First-principles data

Crystal  Space group  Case  Method  Remark  Result  lab value
Nb2Ti2CN3  Cmmm  -  PBEsol  -  atomic volume 10.1 A^3/atom  -
wurtzite CdS  P63mc  (0001) in-plane biaxial strain of +0.75%  PBE  -  calculated smallest valence-to-conduction band gap at the same k-point 1.070 eV  unstrained CdS (greenockite, P63mc): band gap 2.4 eV
ordered Zr0.5Ti0.5O2  Cm  uniaxial strain ∥ [010]: +1.6%  LDA  doubtful  harmonic mean of the directional hole effective masses 6.329 mₑ  -
silver copper nitride AgCuN  P63/mmc  -  PBEsol  -  average DOS within approximately ±0.2 eV of the Fermi level 0.614 states/eV per atom  -
ordered In0.5Ga0.5Se0.25S0.25Te0.5  -  isolated sheet  PBEsol  doubtful  electron affinity 3.93 eV  -
ordered Mg0.5Zn0.5Te  P3m1  +4.5% biaxial strain parallel to (11-20), zero out-of-plane strain  PBE  -  calculated smallest valence-to-conduction band gap at the same k-point 0.980 eV  -
C  Fd-3m  (111) in-plane biaxial strain of -0.75%  AIREBO (force field)  -  strain energy 2.855 meV/atom; mean in-plane stress (negative in compression) -11.07 GPa  -
Mn3Ni6InGa2 intermetallic  P-3m1  (0001) in-plane biaxial strain of -2.4%  PBE  -  average DOS within approximately ±0.4 eV of the Fermi level 0.665 states/eV per atom; electron spin polarization in an energy window around E_F -26.15 %; maximum site-projected spin moment 3.268 μ_B; strain energy 13.81 meV/atom; mean in-plane stress (negative in compression) -7.323 GPa  -
lead iron tantalum oxide Pb2FeTaO6  P4/mmm  -  r2SCAN  not the ground state  magnetization M 0.48 μB/atom  -
SnCd4SeTe4  R3m  -  MACE-MPA-0 (machine-learned potential)  doubtful: it includes the strain energy of another functional's geometry  E_f -0.34 eV atom⁻¹  -
Ga2Al2N3P  Cm  +2.4% uniaxial strain along [010]  MACE-MPA-0 (machine-learned potential)  -  strain energy 3.756 meV/atom; stress along the uniaxial loading direction (positive for tension) 3.678 GPa  -
BaHI  P4/nmm  -  LDA  -  calculated smallest valence-to-conduction band gap at the same k-point 2.210 eV  -
Cs4HgCdTe2  R-3m  -  PET-OMAD-S (machine-learned potential)  -  lowest zone-centre optic mode frequency (negative when imaginary) 21.13 cm-1  -
BaCaZr2O6  I-42m  -  PBEsol  -  lowest zone-centre optic mode frequency (negative when imaginary) -117.5 cm-1; one-third of the trace of the high-frequency dielectric tensor 4.850; mean long-wavelength refractive index 2.202; refractive index difference n_e − n_o 0.034  -
ordered YSc0.5Ga0.5N2  P2/m  -  PBEsol  -  lowest zone-centre optic mode frequency (negative when imaginary) -75.18 cm-1  -
ordered Mg0.75Zn0.25O  P4/mmm  -  LDA  -  C33 317.5 GPa; C44 134.9 GPa; polycrystalline Poisson's ratio ν (Hill average) 0.209; longitudinal sound velocity v_l (polycrystalline) 8.570 km/s; transverse sound velocity v_t of the polycrystalline aggregate 5.197 km/s; Debye temperature from elastic constants 815.6 K  -